| compound | symmetry | system | method | remark | result |
|---|---|---|---|---|---|
| an isolated pair of neutral P and Zr atoms | - | lowest electronic state found, head-on collision, by centre-of-mass energy | scalar-relativistic r2SCAN | not checked against measurements; r2SCAN's free Zr atom has a configuration that isn't the lowest in CCSD(T) | apsis of the collision at 1 eV 1.725 angstrom; apsis of the collision at 3 eV 1.663 angstrom; apsis of the collision at 10 eV 1.513 angstrom; apsis of the collision at 30 eV 1.296 angstrom; apsis of the collision at 100 eV 1.029 angstrom |
| amorphous In-Zn-O with In:Zn = 2:1 | - | O atom (neighbours In at 2.07 Å (which has 5 O), In at 2.07 Å (4 O), In at 2.25 Å (5 O); 2.17 Å from the defect) at an O vacancy holding one H (charge 0; as H on metal; the missing O was bonded to 4 In; nearest metals In at 2.0 Å, In at 2.2 Å, In at 2.2 Å, In at 2.7 Å and Zn at 3.6 Å) | LAK on r2SCAN geometries | a learned potential made the glass; it may ionize in a larger cell; this form is never the stable one in HSE06 | s contribution to the local spin moment in the PAW sphere 0.008 electrons; p contribution to the atom's net spin in its projector augmented-wave (PAW) sphere 0.078 electrons |
| ligand-exchange equilibrium [Si(OH)4] + H4SiO4 ⇌ [Si(H3SiO4)(OH)3] + H2O in water | - | ligand, in any protonation state: silicate | ωB97M-V/SMD//B3LYP-D4 with no outer waters | not checked against measurements, and ωB97M-V/SMD's mean absolute error on binding constants is 8.1 log units | logarithmic equilibrium constant log K at 25 °C 0.6; standard Gibbs free energy of reaction at 25 °C -3.2 kJ/mol |
| 4H-SiC | - | Si-site Ca, 4H structure, k site of the Si sublattice, defect charge -2, 1e20 defects per cm³, phonon-carrier scattering excluded, isotropic average | HSE06 (partly with r2SCAN force constants) + T-matrix and Boltzmann transport | the same calculation in r2SCAN missed its lab check on dopants that give free carriers; the defect's scattering is probably a little low; from a small supercell, whose images affect the defect strongly | lattice thermal conductivity κ_L at 200 K 313 W/m-K; lattice thermal conductivity κ_L at 400 K 142 W/m-K; lattice thermal conductivity κ_L at 600 K 97.2 W/m-K |
| Gd,Ce-codoped polar orthorhombic (Pca2_1) ZrO2 with Gd on 6.25% and Ce on 3.12% of the cation sites and compensating vacancies on 1.56% of the O sites | - | σ = 0, Zr29Gd2CeO63 SQS (one configuration), homogeneous P reversal through P4_2/nmc | DFT-PBEsol | the same calculation in r2SCAN+rVV10 missed its lab check; real films switch at far lower fields | forward-switching intrinsic E_c, from the steepest gradient of the energy–polarization path 7.0 MV/cm; homogeneous-switching coercive field from the path's steepest slope, backward 4.9 MV/cm |
| reaction Ru(dmbd)(CO)* → Ru(dmbd)* + CO* on Ru/Si-terminated CsCl-type RuSi(110) | - | dmbd: 2,3-dimethylbutadiene | harmonic transition-state theory on RPBE//rev-vdW-DF2 | - | base-10 logarithm of the forward reaction rate constant in s⁻¹ at 200 °C 5.3; base-10 logarithm of the forward reaction rate constant in s⁻¹ at 300 °C 6.6; base-10 logarithm of the forward reaction rate constant in s⁻¹ at 400 °C 7.5; log10 of the backward rate constant in site⁻¹ s⁻¹ at 300 °C and unit coverages 6.8 |
| bare (111)-oriented iridium surface | - | ordered monolayer of the carboxylic acid C19H38O2 (R-COOH → RCOO* + ½ H2, R = octadecyl), packing density 3.93 molecules/nm², 1 per supercell | optB88-vdW on rev-vdW-DF2 geometries | not checked against measurements; noisy by about 0.05 eV | work function of the bare surface 5.77 eV |
| C | Fd-3m | Ge substitutional paired with H at an interstitial site, energetically preferred configuration in each charge state | DFT-HSE06 | - | minimum principal component of the elastic dipole tensor, charge state +1, Fermi level at the valence band maximum (positive for expansion) 36.5 eV; middle principal elastic dipole moment at charge +1, Fermi level at VBM (sign convention: positive expands the crystal) 37.1 eV; elastic dipole tensor, max. principal value (q = +1, E_F at VBM, > 0 for expansion) 56.4 eV |
| bcc Mo(001) / Al-terminated CsCl-type RuAl(001) junction | - | stacking listed from the bottom, up to 2.8% strain, close-packed rows aligned | LAK + Landauer transport | the same calculation in r2SCAN missed its lab check on sharp joins of pure metals; an idealized interface | resistance–area product (RA) 3.57 fΩ m²; mean probability of electron backscattering into the lower Mo for incidence from that side 81.8 %; average reflection probability of electrons arriving from the overlying RuAl 82.7 %; Landauer G/A 0.2302 ×10¹⁵ S/m² |
| the aqueous cleavage of the Al-O bond of [Al(OH)(H2O)4-OH2]²⁺ by water | - | 3 further explicit waters, in pure water, water exchange | ωB97M-V/SMD//B3LYP-D4 | this method missed its lab check; the change with temperature is unreliable; continuum solvation is poor at so high a charge; ωB97M-V's barriers on metals are below measured ones | Gibbs free energy barrier at 80 °C (largest rise from the reactants or any preceding minimum) 30.8 kJ/mol; decadic logarithm of the Eyring–Polanyi rate per bond in s⁻¹ at 80 °C in neat water 8.3; Gibbs free energy barrier at 160 °C (largest rise from the reactants or any preceding minimum) 36.5 kJ/mol; decadic logarithm of the Eyring–Polanyi rate per bond in s⁻¹ at 160 °C in neat water 8.6 |
| bare Cu(111) | - | ordered monolayer of the sulfonic acid C12H26O3S (R-SO3H → RSO3* + ½ H2, R = dodecyl), 3.64 molecules per nm², 1 per cell | rev-vdW-DF2 | not checked against measurements | average reaction energy per adsorbate (uncoated surface and gas as reference, negative = favourable) -1.82 eV; area-normalized reaction energy with respect to the uncoated substrate and the vapor (negative values favorable) -6.6 eV/nm²; work function of the bare surface 5.07 eV |
| the reaction AlCl3* → AlCl2* + Cl* on Mo(111) | - | - | r2SCAN+rVV10//rev-vdW-DF2 | the same calculation in rev-vdW-DF2 missed its lab check; it probably has a faster way to split | activation energy (E_a) relative to the adsorbed reactant state 0.29 eV; E_a,app (from the gas-phase reactant) -4.06 eV |
| H2S adsorbed on amorphous SiO2 with 4.1 F per nm² | - | coverage 0.69 per nm², intact | HSE06-D3//r2SCAN+rVV10 | not checked against measurements; one small patch, and a learned potential made the glass; the surface is metastable, as it has a lower form | energy of adsorption, negative when adsorption is favorable -0.35 eV |
| reaction Al(N(CH3)2)2(Cp)* → Al(N(CH3)2)2* + (Cp)* on Al-terminated Al3Ti(110) | - | - | harmonic transition-state theory on r2SCAN+rVV10//rev-vdW-DF2 | the same calculation in rev-vdW-DF2 missed its lab check on barriers; the barrier may be too low, as DFT didn't follow the whole path | base-10 logarithm of the forward reaction rate constant in s⁻¹ at 200 °C 7.2; base-10 logarithm of the forward reaction rate constant in s⁻¹ at 300 °C 8.2; base-10 logarithm of the forward reaction rate constant in s⁻¹ at 400 °C 8.9; log10 of the backward rate constant in site⁻¹ s⁻¹ at 300 °C and unit coverages 4.9; log10 γ at 300 °C, γ = reaction probability per gas-surface collision 0.0 |
| ZnSe | F-43m | intrinsic stacking fault on (111), ε_xx = ε_yy = −2%, with x and y in the plane | LDA on r2SCAN geometries | - | −eΔφ across the fault, going toward the cation face (φ = electrostatic potential) -0.012 eV |
| reaction cyclo[C(CH2CH3)(SiH)CHCHCHCH]* → (EtCp)* + SiH* on Ni/Si-terminated NiSi(010) (axes b < a < c) | - | - | harmonic transition-state theory on optB88-vdW//rev-vdW-DF2 | the same calculation in rev-vdW-DF2 missed its lab check on barriers | base-10 logarithm of the forward reaction rate constant in s⁻¹ at 200 °C 5.7; base-10 logarithm of the forward reaction rate constant in s⁻¹ at 300 °C 7.0; base-10 logarithm of the forward reaction rate constant in s⁻¹ at 400 °C 7.9; log10 of the backward rate constant in site⁻¹ s⁻¹ at 300 °C and unit coverages 3.4 |
| InGaZnO4 in the amorphous state | - | O atom (bonded to 2 In and 1 Ga; 2.75 Å from the defect) at interstitial H (charge +1; as a hydroxyl; nearest metals In at 2.3 Å, Ga at 2.4 Å, In at 2.5 Å, Ga at 2.6 Å and Ga at 2.9 Å) | DFT-r2SCAN | such values missed their lab check; a learned potential made the glass | C_Q (e²qQ/h) of ¹⁷O 5.35 MHz; η (EFG) 0.57 |
| the aqueous cleavage of the Ge-Si bond of GeHF2-SiH3 (a cluster model of SiGe) by HF | - | 3 further explicit waters, etchant at 1 mol/L, direct path with no adduct | ωB97M-V/C-PCM//B3LYP-D4 | this method missed its lab check; the change with temperature is unreliable; ωB97M-V's barriers for Ge and SiGe are far above those from measured etch rates | log10 of the reaction rate per bond in 1/s from the Eyring equation at 80 °C with 1 M etchant -16.8 |
| wurtzite AlN | - | N-site As, charge +1, spin 1/2, about C3v symmetry, nucleus: Al with 4 N at 1.90 to 1.91 Å, 3.13 Å from the atom with the most spin | DD-PBE0 on HSE06 geometries | the isotropic part lacks core polarization | isotropic ²⁷Al HFCC 4.71 MHz; axial hyperfine coupling constant b of ²⁷Al with A∥ = a + 2b 0.21 MHz |
| c-In2O3 | - | In-site K, Wyckoff 8a site, 6-fold coordinated by O, mean neighbour distance 2.18 Å | DD-RSH-CAM | this charge state isn't settled | nearest-neighbour K–O distance, charge state +4 2.41 angstrom; distance of the K atom from the lattice site, charge +4 0.92 angstrom; nearest-neighbour K–O distance, charge state +1 2.38 angstrom; distance of the K atom from the lattice site, charge +1 0.85 angstrom; nearest-neighbour K–O distance, charge state -1 2.50 angstrom; distance of the K atom from the lattice site, charge -1 0.02 angstrom |
| gas-phase electron-impact dissociative ionization e + BH3(CO) → BH3⁺ + CO + 2e | - | - | CCSD(T)//ωB97X-D3(BJ) | not checked against measurements | thermochemical threshold at 0 K 12.93 eV |
| bond-cleaving attack of F⁻ in water on the Ge–N bond of Ge(OH)3-NHGe(OH)3 (a model cluster for an oxidized Ge nitride surface) | - | 1 M etchant, 3 more waters treated explicitly, associative channel | ωB97M-V/SMD//B3LYP-D4 | this method missed its lab check; the change with temperature is unreliable | Gibbs free energy barrier at 80 °C (largest rise from the reactants or any preceding minimum) 64.7 kJ/mol; log10 of the reaction rate per bond in 1/s from the Eyring equation at 80 °C with 1 M etchant 3.3 |
| Ga dangling bond (backed by three N) with Si in place of the Ga near the interface of SiO2 on the polar faces of GaN | - | at a depth of 0.7 Å in GaN, measured from interface 1 between its Ga face (0001) and SiO2 | DFT-HSE06 | one site in one model | spin-only total magnetic moment of the supercell, charge state +1 1 μB; shortest interatomic distance from the Si atom to a bonded neighbour, N, charge state +1 1.756 angstrom; IAO partial charge on Si (charge state +1) 1.13 e; highest Hirshfeld atomic spin density, on Si, q = +1 0.58 μB |
| gas-phase dissociative ionization e⁻ + RuCp(allyl) → RuCp + allyl⁺ + 2 e⁻ | - | - | ωB97M-V//ωB97X-D3(BJ) | not checked against measurements | thermochemical threshold at 0 K 11.80 eV |
| tetragonal BaTiO3(001) film (space group P4mm) between two short-circuited RuO2-terminated SrRuO3(001) electrodes | - | ferroelectric thickness 17 cation layers, BaO terminal planes, -2% strain along both in-plane axes, cubic perovskite SrRuO3 contacts strained to match the film, ideally abrupt interfaces, one domain | spin-polarized r2SCAN+rVV10 on geometries relaxed without spin | the same calculation in HSE06 missed its lab check; sensitive to spin; carriers spilled into the film in r2SCAN+rVV10, so barriers and fields reflect a pinned band edge, not the interface | Schottky barrier for electrons Φ_Bn (P away from the contact) 1.21 eV; E_C − E_F at the interface that the polarisation points towards 0.06 eV; p-type SBH (polarization away from the interface) 1.05 eV; Schottky barrier for holes Φ_Bp (P toward the contact) 2.21 eV |
| amorphous InGaZnO_x (In/Ga/Zn molar ratio 3/1/1) | - | In atom (neighbours O at 2.06, 2.11, 2.14, 2.16 and 2.20 Å; nearest metal In at 3.20 Å; 4.74 Å from the defect) at an O vacancy (charge +1; the missing O was bonded to 3 In and 1 Ga; nearest metals In at 1.9 Å, Ga at 2.0 Å, In at 2.7 Å, In at 2.7 Å and In at 3.6 Å) | DFT-r2SCAN | a learned potential made the glass; this form is never the stable one in HSE06 | s contribution to the local spin moment in the PAW sphere 0.003 electrons; p contribution to the atom's net spin in its projector augmented-wave (PAW) sphere 0.001 electrons; spin-up minus spin-down d occupation in the atom's PAW sphere 0.001 electrons |
| SiCl4 molecule adsorbed on the bare (001) facet of W2N in the tetragonal β-Mo2N structure | - | coverage 0.68 × 10¹⁴ cm⁻², molecular state | r2SCAN+rVV10 | this method missed its lab check; the surface is metastable, as it has a lower form; at best metastable, as a reacted form is lower in r2SCAN+rVV10; a bond of the surface opens | energy of adsorption, negative when adsorption is favorable -2.43 eV |
| (100)-(2×1) Si0.5Ge0.5 with one F on each dimer atom | - | etch step (*Ge)2(*SiF)GeF + F2(g) → (*Ge)2GeF2 + *SiF2 (F2 breaking the Ge-Si dimer bond), cell area 1.22 nm² | RPBE//r2SCAN+rVV10 | not checked against measurements; one random arrangement of the alloy | reaction energy relative to the separated reactants -6.59 eV |
| amorphous HfO2 with a surface OH density of 6.7 nm⁻² | - | C atom (bonded to 3 H and C) of intact adsorbed HexSH, at a coverage of 0.84/nm² | PBEsol ΔSCF on r2SCAN+rVV10 geometries | its lab check passed, but had no case like this; one small patch, and a learned potential made the glass | C 1s binding energy (referenced to the vacuum level of the adsorbate-free surface, calibrated to one measured line) 289.05 eV |
| the reaction AlH(CH3)* → Al(CH3)* + H* on Al/Rh-terminated RhAl(110) | - | - | harmonic transition-state theory on RPBE//rev-vdW-DF2 | - | log10 of the backward rate constant in site⁻¹ s⁻¹ at 300 °C and unit coverages 12.4 |
| Ti on W's site beside O on Se's site in free-standing monolayer 2H-WSe2 | - | - | r2SCAN+rVV10 | depends on the cell's size; such values missed their lab check | trap level E_t − E_v (1+/0) -0.22 eV; trap depth E_c − E_t (1+/0) 1.92 eV; ε(+1/0) − E_vac -5.56 eV |
| the Al adatom on Al-terminated D019 Al3Y(10-11) | - | ideal cut, lowest-energy termination | RPBE | not checked against measurements; this ideal face wouldn't be stable in equilibrium | 300 °C effective formation energy referred to the bulk crystal at stoichiometry 0.09 eV |